First-principles data

| Formula | Symmetry | System | Theory | Calculated minimum direct energy gap [eV] |
|---|---|---|---|---|
| MgZn2SeTe2 | P3m1 | on the lattice of CdZn2SeTe2 | HSE06 | 1.661 |